Calculated properties

- bare Cu(111) versus methylated amorphous SiO2 (a model of SiOCH), with 2.8 Si-CH3 and 1.4 OH per nm², initial uptake of bis(ethylcyclopentadienyl)ruthenium after the inhibitor (tert-butyl)(dimethylamino)dimethylsilane (100 Pa; a full layer wherever it stays), precursor at 10 Pa: transition-state theory on rev-vdW-DF2//r2SCAN+rVV10 (no better than guessing on published processes) (remark: this method missed its lab check on sticking probabilities; first steps on ideal surfaces, not a film's selectivity; one patch of a glass that a learned potential made; the limits are for a further step that takes 1 s or no time; the slab may have a lower form; this approach missed its lab check on selectivity; uptake on Cu(111) may be too high; uptake on SiOCH may be too high) lower bound on log10 of the ratio of uptake rates, Cu(111) to SiOCH, at 150 °C 22.1, lower bound on log10 of the ratio of uptake rates, Cu(111) to SiOCH, at 250 °C 17.0, lower bound on log10 of the ratio of uptake rates, Cu(111) to SiOCH, at 350 °C 13.9, upper limit of log10(R_Cu(111)/R_SiOCH) for uptake at 150 °C 24.3, upper limit of log10(R_Cu(111)/R_SiOCH) for uptake at 250 °C 18.7, upper limit of log10(R_Cu(111)/R_SiOCH) for uptake at 350 °C 15.3